First-principles data

Formula & Case & Method & Remark & Stable charge with the Fermi level at the VBM of orthorhombic Hf0.5Zr0.5O2 [e] & Stable charge with the Fermi level at the CBM of orthorhombic Hf0.5Zr0.5O2 [e] \\
\hline
an O vacancy near the interface of orthorhombic Hf0.5Zr0.5O2(100) on amorphous Al2O3 & 3.4 Å into the amorphous Al2O3 from interface 1, at a site bonded to 3 Al & HISS & one site in one model; shallow levels aren't counted; the defect moves or rebonds away from this site; a lower structure may be missing & 2 & 0.00 \\
O interstitial (O_i) near the interface, o-Hf$_{0.5}$Zr$_{0.5}$O$_2$(100) on a-SiO$_2$ & 5.6 Å into the orthorhombic Hf0.5Zr0.5O2 from interface 2, bonded to 2 Hf + 1 O at charge 0, bonded to 2 Hf + 1 Zr at charge -2 & HISS & one site in one model; shallow levels aren't counted & 0.00 & -2 \\